{"compound": "HfZrCoAs(100) surface", "space_group": "P21/m", "system": "9.9 Å film", "method": "rev-vdW-DF2", "density of states within about 0.2 eV of the Fermi energy [states/eV per atom]": 0.766}
{"compound": "Rh2CuAl8(010) surface", "space_group": "C2/m", "system": "20.4 Å film", "method": "HISS", "calculated bandgap [eV]": 0.00}
{"compound": "CoCu(100) surface", "space_group": "P4/nmm", "system": "5.4 Å film", "method": "PBEsol", "mean distance to the closest neighbouring atom [Å]": 2.389, "vertical distance between the film's topmost and bottommost nuclei [Å]": 3.567, "shortest interatomic distance [Å]": 2.323}
{"compound": "Pt2Ag3(10-11) surface", "space_group": "R-3m", "system": "4.8 Å film", "method": "EAM (force field)", "surface energy [J m⁻²]": 1.64}